DFT results

compound, symmetry, case, method, result
Pb2Sn2TeSSe2, P4/mmm, +0.75% biaxial strain in the (100) plane, r2SCAN+rVV10, "energy relative to the unstrained cell 0.961 meV/atom; mean in-plane stress, positive in tension 0.707 GPa"
CaNiGeH, P4/nmm, -1% biaxial strain in the (100) plane, PET-OMat-S (machine-learned potential), "energy relative to the unstrained cell 1.074 meV/atom; mean in-plane stress, positive in tension -1.097 GPa"
MoNTa, P4/nmm, "uniaxial [100] strain of +1.6%, laterally clamped", PET-MAD-S 1.6 (machine-learned potential), "energy relative to the unstrained cell 4.084 meV/atom; uniaxial stress, positive in tension 6.596 GPa"
α-cadmium sulphate, -, -4.5% [001] uniaxial strain, MACE-MPA-0 (machine-learned potential), "energy relative to the unstrained cell 5.097 meV/atom; uniaxial stress, positive in tension -2.939 GPa"
Bi₂O₆Sr, P-31m, -3% [0001] uniaxial strain, BLYP, "energy relative to the unstrained cell 3.005 meV/atom; uniaxial stress, positive in tension -1.758 GPa"
GeSi₄, R-3m, [11-20]–[1-100] shear strain: +1.8%, DFT (PBEsol), energy relative to the unstrained cell 1.321 meV/atom; shear stress 1.144 GPa
4H-silicon carbide, P6₃mc, "(11-20) biaxial strain, ε = +1%", EDIP (force field), "energy relative to the unstrained cell 3.153 meV/atom; mean in-plane stress, positive in tension 4.815 GPa"
Ag₂BiO₆P, R3, -2.4% [0001] uniaxial strain, SevenNet-l3i5 (machine-learned potential), "energy relative to the unstrained cell 1.070 meV/atom; uniaxial stress, positive in tension -1.015 GPa"